First-principles data

Calculations on MgZn2BeTe4 (I-42m) with HSEsol yield a calculated energy gap of 2.7 eV.
With r²SCAN, we obtain for MnCoRhGa (F-43m) a calculated energy gap of 0.0 eV.
Calculations on InSe (I4/mmm) with r²SCAN yield a calculated energy gap of 0.0 eV. In experiments on InSe (hexagonal), the band gap is 1.32 eV (30 K).
With GGA-PBE, we obtain for K2Na3LiBi2 (Pn-3m) a calculated energy gap of 0.0 eV.
With r2SCAN+rVV10, we obtain for IrSBr5 (P-1) a calculated energy gap of 1.2 eV.
Calculations on BaSrTc2O6 (Fm-3m) with HSE yield a calculated energy gap of 2.9 eV.
Calculations on Cs2SrSnI6 (P4/mmm) with HSE yield a calculated energy gap of 2.0 eV.
With GGA-PBE, we obtain for TiFeSi (P-62m) (spin-unpolarized) a calculated energy gap of 0.0 eV.